Calculated properties

- cubic BN, Si incorporated on the B sublattice: r²SCAN with HSE06 band edges (remark: a further charge may be stable; this method missed its lab check) most positive thermodynamically stable charge state 1 e, q<sub>min</sub> (lowest stable charge state) 0.00 e
- wurtzite AlN, Hg incorporated on the Al sublattice, net magnetization 2 μB (q = +1), 1 μB (q = 0): DD-r²SCAN (remark: from an extrapolated curve; such barriers missed their lab check, and real ones can be far lower) classical thermal barrier for hole capture from the 1D configuration-coordinate model, starting charge state 0 0.16 eV
- atomic N adsorbed on hydroxylated β-Ga2O3(010), with 5.8 terminal OH and 5.8 bridging OH per nm², coverage of 0.73 nm⁻²: r²SCAN+rVV10 (remark: at best metastable, as a reacted form is lower in r2SCAN+rVV10; a bond of the surface opens) adsorbate charge state from Bader charge analysis (net charge, electron gain negative) -0.54 e, vacuum-level change caused by the adsorbate 0.10 eV, absolute value of the Hirshfeld magnetic moment on the adsorbate 0.60 μB
- gas-phase electron-impact dissociative ionization e + RhH(CO)<sub>3</sub> → RhH(CO)<sub>2</sub>⁺ + CO + 2e: PBE0-D3(BJ)//ωB97X-D3(BJ) (remark: not checked against measurements) 0 K thermochemical threshold energy 9.65 eV
- dissociation of adsorbed Al(CH₃CH(CH₂)CH₃)Cl₂ into adsorbed AlCl₂ and adsorbed CH₃CH(CH₂)CH₃ on Al/Rh-terminated RhAl(110): RPBE//rev-vdW-DF2 (remark: an earlier saddle may be higher) barrier height from the adsorbed reactant to the transition state 0.41 eV, energy of the activated complex relative to the reactant in the gas phase -0.23 eV
- RuCl2(CO)2 adsorbed on Ru(0001) precovered with 4.9 I per nm², 1.02 nm² cell: optB88-vdW//rev-vdW-DF2 (remark: the same calculation in rev-vdW-DF2 missed its lab check on clean surfaces) ΔE<sub>form</sub>, energy zero set by solid Ru and CH<sub>4</sub>, H<sub>2</sub>O, HCl and H<sub>2</sub> gases 1.64 eV
- gas-phase reaction Ru(C6H6) + Si(OH)4 → RuH(OSi(OH)3)(C6H6), second reactant: a molecular model of a silanol, in a model with no Si-H; surface modeled: silica: ωB97M-V//ωB97X-D3(BJ) (ωB97X-V for some structures) (remark: another of the model's groups binds in the highest saddle, which may lie too low) Eckart tunneling coefficient of the highest-lying TS along the singlet reaction path at 100 °C 1, Eckart tunneling coefficient of the highest-lying TS along the singlet reaction path at 200 °C 1, Eckart tunneling coefficient of the highest-lying TS along the singlet reaction path at 300 °C 1, Eckart tunneling coefficient of the highest-lying TS along the singlet reaction path at 400 °C 1
- the aqueous equilibrium [Hf(OH)4(H2O)2] + H3PO4 ⇌ [Hf(HPO4)(OH)2(H2O)3] + H2O, ligand, in any protonation state: phosphate: PBE0-D3(BJ)/SMD//B3LYP-D4 with no outer waters (remark: not checked against measurements, and ωB97M-V/SMD's mean absolute error on binding constants is 8.1 log units) logarithm of the equilibrium constant (log_10 K) at 25 °C 10.4
- cubic Cd<sub>3</sub>In (space group Pm-3m, No. 221), (110)-oriented single crystal, current direction [001], completely diffuse boundary scattering at the surfaces: PBEsol + a Boltzmann size-effect model (remark: not checked against measurements; its bulk resistivity comes from a calculation that missed its lab check; the lattice has imaginary phonons at 295 K in one or more functionals) thin-film resistivity at 295 K and 5 nm thickness 16.0 micro-ohm cm, thin-film resistivity at 295 K and 10 nm thickness 12.0 micro-ohm cm, thin-film resistivity at 295 K and 20 nm thickness 9.87 micro-ohm cm
- the gas-phase reaction TiI4 → TiI3 + I: ωB97M-V//PBE0-D3(BJ) (remark: unsure, as CCSD(T) disagrees) bond-breaking enthalpy at 298 K 189.7 kJ/mol, G(products) − G(reactants) at 298 K and 1 bar 144 kJ/mol, G(products) − G(reactants) at 500 K and 1 bar 112 kJ/mol, G(products) − G(reactants) at 700 K and 1 bar 80 kJ/mol
- gas-phase reaction AlMe2(NHMe) → AlHMe2 + HN=CH2: PBE0-D3(BJ) (remark: not checked against measurements; the saddle lies below the separated products) single-step enthalpy barrier at 298 K 161.6 kJ/mol, entropy of activation at 298 K and 1 bar (one step) -18 J/(mol K)
- the gas-phase oxidative addition Ni(CO)3 + HCl → NiHCl(CO)3: ωB97X-D3(BJ) Hirshfeld charge on Ni in the product 0.01 e
- beta-Si3N4 (space group P63/m), interstitial Li: r²SCAN with HSE06 band edges (remark: a lower state may be missing; a further charge may be stable) most positive thermodynamically stable charge state 1 e, q<sub>min</sub> (lowest stable charge state) 0.00 e
- the gas-phase protolysis ZnCl2 + HCOOH → Zn(HCOO)Cl + HCl: CCSD(T)//ωB97X-D3(BJ) (remark: the same calculation in ωB97M-V missed its lab check on activation energies; the saddle lies below the separated products; its basis overbinds saddles with such heavy atoms, so the barrier is probably too low) ΔH‡ (298 K, singlet path, vs. separated reactants) 3.7 kJ/mol
- isolated system of one neutral zinc atom and one neutral silver atom, lowest electronic state found, unrestricted calculation: scalar-relativistic Hartree-Fock (remark: unlike r2SCAN's) twice the total spin projection (2S_z) at 0.45 Å 3, twice the total spin projection (2S_z) at 0.8 Å 3, twice the total spin projection (2S_z) at 1.1 Å 3
- (2×1)-reconstructed Si(100) surface with each dimer atom capped by a single Cl, etch step (*Si)2(*SiCl)Si• + CH2F2(g) → (*Si)2(*SiCl)SiF + CH2F(g) (the dangling bond taking F from CH2F2), simulation cell of 1.18 nm²: r²SCAN+rVV10 (remark: its k-points omit Γ, so the gap may be too wide) E<sub>HOMO</sub> − E<sub>vac</sub> of the slab before reaction -6.07 eV, E<sub>LUMO</sub> (slab, before reaction, vs. vacuum) -4.94 eV, highest occupied energy level of the slab relative to vacuum after the reaction step and removal of any gaseous product -6.27 eV
- strontium- and hafnium-codoped wurtzite GaN, with 25% and 25% of cation sites occupied, respectively, zero stress, one Ga<sub>24</sub>Sr<sub>12</sub>Hf<sub>12</sub>N<sub>48</sub> special quasirandom structure (SQS): GGA-PBEsol (remark: the same calculation in r2SCAN+rVV10 missed its lab check) ion-clamped dielectric constant perpendicular to c 6.60, ε<sub>∞</sub> parallel to c 6.70
- interstitial H in a stack of amorphous Ta2O5 between TiN(001) electrodes with 5.2 more O per nm², 10.4 Å from the electrode's outer plane at interface 2, in the amorphous Ta2O5, 8.6×10¹³ per cm²: LAK (remark: one site in one model; includes a wider rearrangement of the stack; only one void was searched; not checked against measurements) E<sub>f</sub> at the electrode's E<sub>F</sub> (H<sub>2</sub> molecule reference) 0.01 eV
- elementary step Ir(CH<sub>2</sub>CHCH<sub>2</sub>)<sub>2</sub>* + O* → Ir(CH<sub>2</sub>CHCH<sub>2</sub>)(CH<sub>2</sub>CHCH)* + OH* on Ir(111): harmonic transition-state theory on optB88-vdW//rev-vdW-DF2 (remark: the same calculation in rev-vdW-DF2 missed its lab check on barriers; the barrier may be far too high, as the path may not begin at the reactant's lowest pose) log10 of the forward reaction rate per site in s⁻¹ at unit coverages and 200 °C 0.1, log10 of the forward reaction rate per site in s⁻¹ at unit coverages and 300 °C 2.4, log10 of the forward reaction rate per site in s⁻¹ at unit coverages and 400 °C 4.0, log10 of the reverse rate constant in s⁻¹ at 300 °C, per site at unit coverages 1.9
- the aqueous cleavage of the Si-Si bond of Si(SiH3)(OH)2-SiH3 (a cluster model of silicon) by F⁻ with NH4⁺, 3 further explicit waters, etchant at 1 mol/L, its parts already together, associative path: B3LYP-D4/C-PCM (remark: this method missed its lab check) Gibbs free energy at 25 °C of the upper point relative to the lower point (points taken from the ωB97M-V barrier) 65.5 kJ/mol
- reaction Al(acac)(CH3)2* → Al(CH3)2* + acac* on Al-terminated RuAl(100), acac: acetylacetonate: optB88-vdW//rev-vdW-DF2 (remark: this method puts whole depositions too far uphill) reaction energy with each species adsorbed separately 1.72 eV
- gas-phase dissociative ionization e⁻ + SbH2Ph → SbH2⁺ + Ph + 2 e⁻: B2GP-PLYP-D3(BJ)//ωB97X-D3(BJ) (remark: not checked against measurements) 0 K thermochemical threshold energy 11.47 eV
- amorphous SiOCN containing 11 atomic percent hydrogen (modeled as Si<sub>40</sub>O<sub>40</sub>N<sub>18</sub>C<sub>10</sub>H<sub>14</sub>), one Xe atom: r²SCAN on r²SCAN+rVV10 geometries (remark: not checked against measurements; the glass is a bond-switching model) solution energy at the most stable site (relative to the free gas, negative if bound, median of 5 cells) -0.03 eV
- AlH(CH<sub>3</sub>)<sub>2</sub> + NH<sub>2</sub> → AlH(CH<sub>2</sub>)(CH<sub>3</sub>) + NH<sub>3</sub> (abstraction, gas phase): ωB97M-V//ωB97X-D3(BJ) Eckart transmission coefficient for the highest-energy transition state at 100 °C 1, Eckart transmission coefficient for the highest-energy transition state at 200 °C 1, Eckart transmission coefficient for the highest-energy transition state at 300 °C 1, Eckart transmission coefficient for the highest-energy transition state at 400 °C 1